Calculated properties

According to HSE06 on r2SCAN+rVV10 geometries, a free-standing (101) film of 7 cation layers cut from monoclinic (P21/c) HfO2 (bare) (remark: not checked against measurements; the k-mesh can miss a band edge) has an electron affinity measured from the bulk E<sub>C</sub> to the mean of the two surface vacuum levels of 1.36 eV.
At the r²SCAN level, Mn_In at the (110) APB in indium arsenide (InAs) in F-43m (after sliding sideways from the ideal structure, charge -1) (remark: not checked against measurements) shows a ΔE<sub>seg</sub> (site adjacent to the fault plane, nearest position, negative = segregation favored) of 0.339 eV and a segregation energy at the lowest-energy site near the fault (negative = bound) of -0.042 eV.
According to r2SCAN on r2SCAN+rVV10 geometries, a surface Si atom (bonded to 4 O, and to N of the adsorbate; 1.4 Å below the adsorbate-free surface's top heavy atom) beside intact adsorbed SiMe3(NEt2) on dehydrated amorphous SiO<sub>2</sub> surface exposing strained silicon atoms and bearing 1.4 free OH groups per square nanometer (coverage 0.69 per nm²) (remark: one small patch, and a learned potential made the glass; the surface is metastable, as it has a lower form) has a ground-state partial charge on Si from Bader analysis of 3.19 e and a QTAIM charge of Si in the presence of the core hole, including the hole's charge of 3.18 e.
According to r2SCAN+rVV10, Sc-doped wurtzite AlN with Sc on 20.8% of cation sites (stress-free, one quasi-random Al38Sc10N48 cell, single domain) has a piezoelectric strain constant d<sub>33</sub> of 11.7 pm/V, a piezoelectric strain constant d<sub>31</sub> of -4.5 pm/V, a piezoelectric strain constant d<sub>15</sub> of -2.7 pm/V and a thin-film piezoelectric coefficient d33,f along c, substrate-clamped of 7.56 pm/V.
At the B2GP-PLYP-D3(BJ)//ωB97X-D3(BJ) level, the dissociation of an isolated OsO<sub>3</sub>F molecule into OsO<sub>2</sub>F and O⁻ upon capture of a free electron (remark: not checked against measurements) shows a thermodynamic energy threshold E<sub>thr</sub> at 0 K of 2.45 eV.
According to r²SCAN, a Zn atom (bonded to 5 O; 2.72 Å from the defect) at interstitial H (charge -1; as H on metal; nearest metals Zn at 1.7 Å, Zn at 1.9 Å, Zn at 2.1 Å, Ga at 2.7 Å and Zn at 2.7 Å) in reduced-density amorphous InGaZnO<sub>4</sub> (ρ = 5.53 g cm⁻³) (remark: such values missed their lab check; a learned potential made the glass; usually not the lowest form at this charge) has a C_Q (e²qQ/h) of ⁶⁷Zn of -20.4 MHz and an EFG asymmetry parameter η of 0.81.
At the RPBE//rev-vdW-DF2 level, the reaction Rh(Cp)* + O* → Rh(cyclo[CCHCHCHCH])* + OH* on Rh(111) (remark: this method puts whole depositions too far uphill) shows a surface reaction energy ΔE, each adsorbate in its own cell of 0.95 eV.
According to PBE0-D3(BJ)//ωB97X-D3(BJ), the gas-phase oxidative addition Ir(acac)(CO)2 + N2H4 → Ir(acac)(NH2)2(CO)2 (acac: acetylacetonate) (remark: the same calculation in ωB97M-V missed its lab check on transition metals' reaction enthalpies) has a ΔH<sub>rxn</sub> at 298 K of -21.2 kJ/mol.
At the ωB97M-V//ωB97X-D3(BJ) level, ion-pair dissociation of gaseous TeH into Te⁺ and H⁻ by electron impact (remark: not checked against measurements) shows a thermodynamic energy threshold E<sub>thr</sub> at 0 K of 10.97 eV.
According to r2SCAN+rVV10, a freestanding (100)-oriented monoclinic Hf<sub>0.5</sub>Zr<sub>0.5</sub>O<sub>2</sub> (P21/c) thin film with a thickness of 6 cation layers (Hf and Zr in alternate planes, with 2 HF taken up on each face per 27 Å² cell) (remark: not checked against measurements) has a mean cation Bader charge Q<sub>B</sub> in cation layer 1 from the surface, averaged over the upper and lower faces of 2.71 e, a mean cation Bader charge Q<sub>B</sub> in cation layer 2 from the surface, averaged over the upper and lower faces of 2.67 e and a mean cation Bader charge Q<sub>B</sub> in cation layer 3 from the surface, averaged over the upper and lower faces of 2.66 e.
At the optB88-vdW//rev-vdW-DF2 level, CH<sub>3</sub>CC(a) → CH<sub>3</sub>C(a) + C(a) on RuSi(110) (CsCl prototype, Ru/Si termination) (remark: not checked against measurements) shows a surface reaction energy ΔE, each adsorbate in its own cell of 0.51 eV.
According to PBEsol on r2SCAN+rVV10 geometries, Ce_Al at the 180° domain wall parallel to (11-20) in hexagonal wurtzite AlN (the armchair inversion boundary, charge +1, one defect per 107 Å² of wall, wall moving held flat) (remark: not checked against measurements) has a DW migration barrier, defect-free, same wall area of 1.873 eV.
At the B2GP-PLYP-D3(BJ)//ωB97X-D3(BJ) level, gaseous Fe(iPr-amd) (name: (N,N'-diisopropylacetamidinato)iron) (remark: the quartet is spin-contaminated, so the true gap may differ much; a ground state's spin is unsure) shows an electronic spin-state splitting E<sub>quartet</sub> − E<sub>sextet</sub> of 0.49 eV.
At the ωB97X-D3(BJ) level, gaseous Pt(CH2CHCH2)(CH3) shows a μ of 2.47 D.
According to r2SCAN + T-matrix and Boltzmann transport, a Mn interstitial defect in w-aluminum nitride (charge +1, no free-carrier scattering, averaged over directions) (remark: this method missed its lab check on dopants that give free carriers; the defect's scattering is probably a little low) has a critical defect density n<sub>c</sub> for a 10% loss of lattice thermal conductivity (LTC) at room temperature of 9.8e+18 cm^-3 and a critical defect density n<sub>c</sub> for a 50% loss of lattice thermal conductivity (LTC) at room temperature of 1.2e+20 cm^-3.
At the r2SCAN+rVV10 level, a surface Cu atom (bonded to 9 Cu, and to Si of the adsorbate; level with the adsorbate-free surface's top heavy atom; one of 3 alike) beside reacted SiI4 (split into ISi (on Cu) and 3 × I (on Cu)) on bare Cu(111) (coverage 1.14 per nm²) (remark: other products may be lower) shows a shortest Cu–Cu bond of 2.45 Å, a longest Cu–Cu bond length of 2.60 Å and a surface–adsorbate Cu–Si bond length of 2.24 Å.
At the HSE06 ΔSCF level, a C atom (bonded to 1 C at 1.69 Å and 3 Si at 1.90 to 1.91 Å; 0.0 Å from the defect's centre; at the interface at the Si face (0001) of 4H-SiC) at a C dangling bond (backed by three Si, a C adatom over a second-layer C) (charge +1; at the interface at the Si face (0001) of 4H-SiC) in a stack of SiO2 on the polar faces of 4H-SiC (model 2) (remark: atoms' shifts narrowly missed their lab check; one small model of the interface) shows a C 1s core-level shift relative to the same atom in the defect-free structure of 1.83 eV.
According to LAK on r2SCAN geometries, an O atom (bonded to 2 Ga and 1 Zn; 2.75 Å from the defect) (the lower in coupling of 2 such) at an O vacancy (charge +2; the missing O was bonded to 1 Ga and 2 Zn; nearest metals Zn at 2.1 Å, Ga at 2.5 Å, Zn at 2.5 Å, Ga at 2.6 Å and Ga at 3.7 Å) in non-crystalline Ga-Zn oxide of metal composition Ga:Zn = 1:2 (remark: such values missed their lab check; a learned potential made the glass) has a C_Q(¹⁷O) of 4.01 MHz.
According to optB88-vdW//r2SCAN+rVV10, the reaction [C5H7O2]* + Mo(PhEt)2 → [C5H7O2]Mo(PhEt)* + PhEt (Mo(PhEt)2 = bis(ethylbenzene)molybdenum) at a full inhibitor layer of acetylacetone (enol) (bound by Hacac → C5H7O2* + ½ H2; 2.7 per nm²) on clean (110) surface of tungsten (1.48 nm² cell) (remark: not checked against measurements) has an overall reaction energy, separated reactants to separated products of 1.56 eV.
According to r2SCAN+rVV10, the reaction O-H* + Ti(NMe2)4 → O-Ti(NMe2)3* + HNMe2 (first ligand exchange) on amorphous Ta2O5 with 4.7 OH per nm² (1.27 nm² cell) (remark: one patch of a glass that a learned potential made) has a zero-point correction to E<sub>ads</sub> before reaction of 0.01 eV and a zero-point energy correction to the reaction energy from the separated reactants to the separated products of 0.05 eV.
At the ωB97M-V//ωB97X-D3(BJ) level, the gas-phase dissociation Ca(O2CH)⁺ → Ca + O2CH⁺ (rearranged) (remark: not checked against measurements) shows a ΔE of dissociation at 0 K of 6.68 eV.
According to RPBE//rev-vdW-DF2, the elementary step CH<sub>3</sub>N* + * → CH<sub>2</sub>N* + H* on TaSi<sub>2</sub>(10-12) with Si termination (remark: the surface itself rearranges) has an activation barrier relative to the adsorbed reactant of 1.17 eV.
At the transition-state theory on CCSD(T)//PBE0-D3(BJ) level, the gas-phase reaction SiH2(NMe2)2 + HF → SiH2F(NMe2) + HNMe2 (remark: not checked against measurements; the barrier from the reactants' complex may be much higher) shows a base-10 logarithm of the per-molecule reaction rate in s⁻¹ at 200 °C and p(co-reactant) = 100 Pa of 0.9, a base-10 logarithm of the per-molecule reaction rate in s⁻¹ at 300 °C and p(co-reactant) = 100 Pa of 1.1 and a base-10 logarithm of the per-molecule reaction rate in s⁻¹ at 400 °C and p(co-reactant) = 100 Pa of 1.3.
At the LAK on r2SCAN geometries level, an O atom (bonded to 3 In and 1 Ga; 3.49 Å from the defect) at an O vacancy holding one H (charge -1; as H on metal; the missing O was bonded to 4 In; nearest metals In at 2.2 Å, In at 2.4 Å, In at 2.5 Å, In at 2.6 Å and In at 2.6 Å) in amorphous In-Ga-Zn oxide (In:Ga:Zn = 10:1:1) (remark: such values missed their lab check; a learned potential made the glass; it may ionize in a larger cell; metals trap two of the electrons, and in HSE06 such forms are almost never as stable as charge +1; the sign means little, as η is near 1) shows a C_Q(¹⁷O) of 2.12 MHz.
According to rev-vdW-DF2, an ordered monolayer of the thiol C8H18S (R-SH → RS* + H*, R = octyl, H* on a surface anion) on bare wurtzite ZnO(10-10) (3.98 molecules per nm², 2 per cell) (remark: this kind of calculation missed its lab check; such tilts were far too large) has an avg. tail tilt vs. surface normal of 45.5 degrees.
At the B2GP-PLYP-D3(BJ)//ωB97X-D3(BJ) level, the gas-phase electron-impact dissociative ionization Sn(O)H + e⁻ → O⁺ + SnH + 2e⁻ (remark: not checked against measurements) shows a thermodynamic energy threshold E<sub>thr</sub> at 0 K of 17.07 eV.
According to a collision-limit estimate on CCSD(T)//PBE0-D3(BJ), the gas-phase reaction Mg(NCO)2 → Mg(NCO) + NCO (remark: not checked against measurements) has an upper bound on log10(k∞/s⁻¹) at 200 °C of -32.3, an upper bound on log10(k∞/s⁻¹) at 300 °C of -23.4 and an upper bound on log10(k∞/s⁻¹) at 400 °C of -17.2.
According to r2SCAN-D4//ωB97X-D3(BJ), the gas-phase silylation Ru(Me-amd)2(CO)2 + SiH4 → Ru(Me-amd)(SiH3)(CO)2 + HMe-amd (HMe-amd: N,N'-dimethylacetamidine, Me-amd: N,N'-dimethylacetamidinate) (remark: not checked against measurements) has an activation enthalpy ΔH‡ at 298 K for the singlet pathway from isolated reactants of 49.2 kJ/mol.
At the transition-state theory on HSE06-D3(BJ)//r2SCAN+rVV10 level, the reaction Si2H6 → SiH2(SiH3)* + H* on a-Al<sub>2</sub>O<sub>3</sub> (7.2 OH/nm²) (1.11 nm² cell, gas at 10 Pa) (remark: r2SCAN+rVV10 missed its lab check on sticking probabilities; a lower path may exist; a product has no bond to the surface, and might desorb; includes a surface proton's move; one patch of a glass that a learned potential made; the product can fall back, so it assumes a further step that takes 1 s; the saddle may be that of another motion; the slab has a lower form; with estimated vibrations) shows a log10 of the net turnover frequency in s⁻¹ at 150 °C, neglecting competing reactions of -9.4, a log10 of the net turnover frequency in s⁻¹ at 250 °C, neglecting competing reactions of -10.2, a log10 of the net turnover frequency in s⁻¹ at 350 °C, neglecting competing reactions of -10.7 and a log10 of the net turnover frequency in s⁻¹ at 450 °C, neglecting competing reactions of -11.1.
According to r2SCAN+rVV10, the removal of one surface atom as TiCl(g) on initially bare TiN(111), ending in Ti, after replacing 6.5 N per nm² by 3 Cl each (0.93 nm² cell) (remark: not checked against measurements; a rebuilt layer, which a real surface needn't reach; an upper bound; r2SCAN+rVV10's magnetism here may be an artefact; the slab may be too thin) has a lowest removal energy found among the sites, with any ligands supplied by the surface of 4.66 eV.
At the r2SCAN+rVV10 level, wz-Zn<sub>0.67</sub>Mg<sub>0.33</sub>O with Y and compensating vacancies on 8.33% and 4.17% of the cation lattice sites, respectively (stress-free, one quasi-random Zn26Mg16Y4O48 cell, uniform polarization reversal through the layered hexagonal structure) (remark: includes an atom's hop to another site) shows a P<sub>sp</sub> (half the switching charge along c) of 78.4 μC cm⁻², a mean anion displacement relative to the cations of 1.160 Å and an effective anion charge averaged over the switching path of -2.01 e.
At the r2SCAN+rVV10 level, a vacancy of S in free-standing monolayer WS2 (2H) under 2% biaxial compression (remark: not checked against measurements) shows an E<sub>form</sub> of the neutral defect relative to bulk α-S of 2.69 eV, an E^f(q = 0) at the W-rich limit of 1.44 eV and an E^f(q = 0) at the S-rich limit of 2.69 eV.